DFT results

Calculations on aqueous-phase scission of the germanium–oxygen bond in GeF3-OGe(OH)3 (a molecular model for GeO2) by H3PO4 (plus 3 explicit H2O, etchant conc. 1 M, proceeding associatively on a path other than the lowest found) with ωB97M-V/SMD//B3LYP-D4 (remark: this method missed its lab check; rough, as a constrained structure stands in for a saddle) yield an activation free energy at 25 °C (largest rise from the reactants or any earlier minimum) of 52.7 kJ mol⁻¹. Calculations on the aqueous oxidation of the Si-H bond of Si(AsH2)(SiH3)(OH)-H (a cluster model of silicon with arsenic) by H2O2 (3 further explicit waters, etchant at 1 mol/L, multistep oxidation) with ωB97M-V/C-PCM//B3LYP-D4 (remark: this method missed its lab check) yield an activation free energy at 25 °C (largest rise from the reactants or any earlier minimum) of 131.1 kJ mol⁻¹ and a log10 of the pseudo-first-order Eyring rate constant per bond in s⁻¹ at 25 °C and 1 mol/L etchant of -10.2. With r²SCAN-D4/SMD//B3LYP-D4, we obtain for acid hydrolysis of the Si–O bond in the low-k organosilicate cluster model Si(CH3)2(OH)-OSi(OH)3 by aqueous H3O⁺ (associative pathway, 3 additional explicit waters, etchant concentration 1 mol/L) (remark: this method missed its lab check; probably too high, as the hydronium must stay beside the bond) an activation free energy at 25 °C (largest rise from the reactants or any earlier minimum) of 100.0 kJ mol⁻¹ and a log10 of the pseudo-first-order Eyring rate constant per bond in s⁻¹ at 25 °C and 1 mol/L etchant of -4.7. With ωB97M-V/SMD//B3LYP-D4, we obtain for hydrolytic cleavage of the silicon–oxygen bond of the SiO2 model compound Si(OH)3-OSiH3 by H2O in an aqueous medium (no further explicit waters, etchant at 1 mol/L, associative path) (remark: this method missed its lab check) an activation free energy at 25 °C (largest rise from the reactants or any earlier minimum) of 143.0 kJ mol⁻¹ and a decadic logarithm of the Eyring–Polanyi rate per bond in s⁻¹ at 25 °C in neat water of -12.3. Calculations on Ge-S bond breaking by acid hydrolysis (H3O⁺, aqueous) in the GeH2(OH)-SGeH3 cluster model of GeS2 (direct reaction in 1 M etchant without forming an adduct, 3 extra explicit solvent waters) with PBE0-D3(BJ)/SMD//B3LYP-D4 (remark: this method missed its lab check; probably too high, as the hydronium must stay beside the bond) yield an activation free energy at 25 °C (largest rise from the reactants or any earlier minimum) of 96.4 kJ mol⁻¹ and a log10 of the pseudo-first-order Eyring rate constant per bond in s⁻¹ at 25 °C and 1 mol/L etchant of -4.1. With PBE0-D3(BJ)/SMD//B3LYP-D4, we obtain for aqueous-phase scission of the zirconium–oxygen bond in ZrF3-OZr(OH)3 (a molecular model for ZrO2) by H3PO4 (plus 3 explicit H2O, etchant conc. 1 M, route beginning with attachment of the incoming group to the metal) (remark: this method missed its lab check; the metal has fewer neighbors than in many solids, so may react far more easily than its film; the metal may hold too few waters; ωB97M-V's barriers on metals are below measured ones; forms with a further bridge, which can be much lower, were left out) an activation free energy at 25 °C (largest rise from the reactants or any earlier minimum) of 55.1 kJ mol⁻¹ and a log10 of the pseudo-first-order Eyring rate constant per bond in s⁻¹ at 25 °C and 1 mol/L etchant of 3.1. Calculations on the aqueous cleavage of the Si-N bond of Si(NH2)2F-NHSiH3 (a cluster model of silicon nitride) by F⁻ (3 further explicit waters, etchant at 1 mol/L, associative path) with PBE0-D3(BJ)/SMD//B3LYP-D4 (remark: this method missed its lab check; ωB97M-V's Si-N barriers are far below those from measured etch rates) yield an activation free energy at 25 °C (largest rise from the reactants or any earlier minimum) of 73.9 kJ mol⁻¹ and a log10 of the pseudo-first-order Eyring rate constant per bond in s⁻¹ at 25 °C and 1 mol/L etchant of -0.2. With ωB97M-V/C-PCM//B3LYP-D4, we obtain for aqueous-phase H2O2 oxidation of the Ge-H bond in GeF3-H (3 extra explicit H2O, [etchant] = 1 M, multistep oxidation pathway) (remark: this method missed its lab check; probably too high, as this functional overestimates saddles with a long O-O bond; ωB97M-V's barriers for Ge and SiGe are far above those from measured etch rates) an activation free energy at 25 °C (largest rise from the reactants or any earlier minimum) of 103.4 kJ mol⁻¹ and a log10 of the pseudo-first-order Eyring rate constant per bond in s⁻¹ at 25 °C and 1 mol/L etchant of -5.3. Calculations on P–O scission by H3PO4(aq) in PO(OH)2-OSi(OH)3 (PSG cluster model) (3 further explicit waters, etchant at 1 mol/L, an alternative to the lowest path found, dissociative path) with LC-ωPBE-D3(BJ)/SMD//B3LYP-D4 (remark: this method missed its lab check; rough, as a constrained structure stands in for a saddle) yield an activation free energy at 25 °C (largest rise from the reactants or any earlier minimum) of 173.1 kJ mol⁻¹. Calculations on aqueous-phase scission of the germanium–tin bond in GeF3-SnH3 (a molecular model for GeSn) by HF (3 additional explicit water molecules, 1 M etchant, associative mechanism, second alternative to the lowest pathway found) with ωB97M-V/SMD//B3LYP-D4 (remark: this method missed its lab check) yield an activation free energy at 25 °C (largest rise from the reactants or any earlier minimum) of 192.3 kJ mol⁻¹. With r²SCAN-D4/SMD//B3LYP-D4, we obtain for the aqueous cleavage of the Si-N bond of Si(NH2)3-N(SiH3)2 (a cluster model of silicon nitride) by H3PO4 (3 further explicit waters, etchant at 1 mol/L, associative path) (remark: this method missed its lab check; probably overstates the barrier, as another protonated group would leave first; ωB97M-V's Si-N barriers are far below those from measured etch rates) an activation free energy at 25 °C (largest rise from the reactants or any earlier minimum) of 59.7 kJ mol⁻¹ and a log10 of the pseudo-first-order Eyring rate constant per bond in s⁻¹ at 25 °C and 1 mol/L etchant of 2.3. With ωB97M-V/SMD//B3LYP-D4, we obtain for the aqueous oxidation of the Ge-Si bond of Ge(SiH3)(OH)2-SiH3 (a cluster model of SiGe) by Cl2 (3 further explicit waters, etchant at 1 mol/L, one-step oxidation) (remark: this method missed its lab check; ωB97M-V's barriers for Ge and SiGe are far above those from measured etch rates) an activation free energy at 25 °C (largest rise from the reactants or any earlier minimum) of 81.1 kJ mol⁻¹, a log10 of the pseudo-first-order Eyring rate constant per bond in s⁻¹ at 25 °C and 1 mol/L etchant of -1.4 and a base-10 logarithm of the second-order rate constant per bond in L/(mol·s) from the Eyring equation at 25 °C and infinite dilution of -1.4. Calculations on Si–N bond rupture in the Si(OSiH3)3-NHSiH3 cluster model of silicon oxynitride on acid hydrolysis by H3O⁺ in aqueous medium (plus 3 explicit H2O, etchant conc. 1 M, proceeding associatively on a path other than the lowest found) with ωB97M-V/C-PCM//B3LYP-D4 (remark: this method missed its lab check; ωB97M-V's Si-N barriers are far below those from measured etch rates) yield an activation free energy at 25 °C (largest rise from the reactants or any earlier minimum) of 59.5 kJ mol⁻¹. With ωB97M-V/C-PCM//B3LYP-D4, we obtain for Si nitride Si-N bond cleavage by H2F3⁻ (Si(NHSiH3)2(OH)-NHSiH3 cluster, aqueous phase) (plus 3 explicit H2O, etchant conc. 1 M, proceeding associatively on a path other than the lowest found) (remark: this method missed its lab check; ωB97M-V's Si-N barriers are far below those from measured etch rates) an activation free energy at 25 °C (largest rise from the reactants or any earlier minimum) of 57.8 kJ mol⁻¹. With LC-ωPBE-D3(BJ)/SMD//B3LYP-D4, we obtain for aqueous-phase scission of the indium–nitrogen bond in In(OH)2(H2O)-NH2 (a molecular model for InN) by HCl (microsolvated by 3 additional H2O, c(preassociated etchant) = 1 mol/L, entering ligand first adds to the metal center) (remark: this method missed its lab check; the metal has fewer neighbors than in many solids, so may react far more easily than its film; the metal may hold too few waters; ωB97M-V's barriers on metals are below measured ones) an activation free energy at 25 °C (largest rise from the reactants or any earlier minimum) of 48.5 kJ mol⁻¹ and a log10 of the per-bond transition state theory rate in s⁻¹ at 25 °C with 1 M preformed etchant complex of 4.3. Calculations on the aqueous cleavage of the Si-Cl bond of SiCl2(OH)-Cl by HF (3 further explicit waters, etchant at 1 mol/L, associative path) with ωB97M-V/C-PCM//B3LYP-D4 (remark: this method missed its lab check) yield an activation free energy at 25 °C (largest rise from the reactants or any earlier minimum) of 49.7 kJ mol⁻¹ and a log10 of the pseudo-first-order Eyring rate constant per bond in s⁻¹ at 25 °C and 1 mol/L etchant of 4.1.